Calculated properties

r2SCAN run on ZrCoNiGa (space group F-43m) finished: colour CIELAB (L*) = 77, colour CIELAB (a*) = 4, colour CIELAB (b*) = 14, colour CIELAB (C*) = 14
r2SCAN run on ordered Ba0.75Sr0.25Mg2 (space group P3m1) finished: colour CIELAB (L*) = 82, colour CIELAB (a*) = 4, colour CIELAB (b*) = 2, colour CIELAB (C*) = 5
r2SCAN run on ScHfAg (space group Cmcm) finished: colour CIELAB (L*) = 78, colour CIELAB (a*) = 3, colour CIELAB (b*) = -1, colour CIELAB (C*) = 4
r2SCAN+rVV10 run on La6As2TeSe3 (space group C2/m) finished: colour CIELAB (L*) = 50, colour CIELAB (a*) = -10, colour CIELAB (b*) = -10, colour CIELAB (C*) = 14
r2SCAN run on HfTiAg4 (space group P4/mmm) finished: colour CIELAB (L*) = 78, colour CIELAB (a*) = -4, colour CIELAB (b*) = 8, colour CIELAB (C*) = 9
r2SCAN run on Li6Ir2Ge (space group R-3m) finished: colour CIELAB (L*) = 80, colour CIELAB (a*) = 0.00, colour CIELAB (b*) = 0.00, colour CIELAB (C*) = 0.00
r2SCAN run on ScZrMo4 (space group F-43m) finished: colour CIELAB (L*) = 85, colour CIELAB (a*) = -3, colour CIELAB (b*) = 4, colour CIELAB (C*) = 5
r2SCAN run on ordered YCu2Ge1.5Si0.5 (space group P-4m2) finished: colour CIELAB (L*) = 77, colour CIELAB (a*) = 0.00, colour CIELAB (b*) = -2, colour CIELAB (C*) = 2
r2SCAN+rVV10 run on Y4CTe3 (space group Cmmm) finished: colour CIELAB (L*) = 61, colour CIELAB (a*) = 2, colour CIELAB (b*) = 5, colour CIELAB (C*) = 5
r2SCAN run on Sr2Ag3ZnGa4 (space group P-4m2) finished: colour CIELAB (L*) = 86, colour CIELAB (a*) = -1, colour CIELAB (b*) = 5, colour CIELAB (C*) = 5
r2SCAN run on CaLaAg4 (space group Imm2) finished: colour CIELAB (L*) = 82, colour CIELAB (a*) = -1, colour CIELAB (b*) = 10, colour CIELAB (C*) = 10
r2SCAN run on Sc3Ni2 (space group P-3m1) finished: colour CIELAB (L*) = 73, colour CIELAB (a*) = 2, colour CIELAB (b*) = 7, colour CIELAB (C*) = 7